ωB97M-V/SMD//B3LYP-D4 predicts that transition state 1 of the Si(OH)3-OSiH3 + OH⁻ reaction in water (Si–O scission, cluster model of SiO2) (6 further explicit waters, etchant at 1 mol/L, associative path; at this point: Si-O forms and H transfer) has a Si-O WBO (bond to leaving group) of 0.65, a net atomic charge of the silicon centre from intrinsic atomic orbitals of 1.89 e, a partial charge on the leaving oxygen from intrinsic atomic orbital analysis of -1.03 e and a Si-O WBO (bond being formed) of 0.23. harmonic transition-state theory on rev-vdW-DF2 predicts that the reaction Al(EtCp)(CH3)* → Al(EtCp)* + CH3* on Al-terminated NiAl(100) (remark: this method missed its lab check on barriers; an adsorbate's ring lies on the surface, and has nearly left its metal) has a log10 of the forward rate constant in s⁻¹ at 200 °C of 5.6, a log10 of the forward rate constant in s⁻¹ at 300 °C of 6.9, a log10 of the forward rate constant in s⁻¹ at 400 °C of 7.7 and a log10 of the reverse reaction rate per site in s⁻¹ at unit coverages and 300 °C of 3.7. HSE gives Mg,W-codoped polar orthorhombic HfO2 (Pca2₁) with 3.12% Mg and 3.12% W on the cation sites (stress-free, one quasi-random Hf30MgWO64 cell) (remark: not checked against measurements) a B_H of 201 GPa and a modulus of rigidity (Hill average) of 112 GPa. HSE gives the C(Al)–Vac(O) center in alpha-Al2O3 (R-3c) (net spin 0 μB at charge +3 and 1 μB at charge +2, in a metastable form at charge +2) (remark: it has rearranged away from the named sites; one charge is never the lowest (negative U); an unsure charge correction) a ΔQ in the one-dimensional configuration coordinate diagram (+3/+2) of 1.89 amu^½ Å and a largest shift in atomic position between the relaxed +3 and +2 charge states of 0.23 Å.